At the HSE06+D3(BJ) level, a W vacancy (V_W) close to the interface between amorphous HfO2 and the underlying monolayer WSe2 (3.2 Å from interface 2 on the monolayer WSe2 side, 6-fold Se-coordinated site) (remark: one site in one model; shallow levels aren't counted; the carrier is trapped on other atoms nearby; a broken-symmetry spin state) shows a ground-state charge for an electron chemical potential at the VBM of monolayer WSe2 of 0.00 e and a lowest-energy charge state when the Fermi level is at the conduction band edge of the WSe2 monolayer of -4 e.

According to r²SCAN+rVV10, a W vacancy (V_W) close to the interface between amorphous Al2O3 and the underlying monolayer WSe2 (3.2 Å from interface 2 on the monolayer WSe2 side, 6-fold Se-coordinated site) (remark: one site in one model; shallow levels aren't counted; includes a wider rearrangement of the stack; the carrier is trapped on other atoms nearby; a broken-symmetry spin state) has a ground-state charge for an electron chemical potential at the VBM of monolayer WSe2 of 0.00 e and a lowest-energy charge state when the Fermi level is at the conduction band edge of the WSe2 monolayer of -3 e.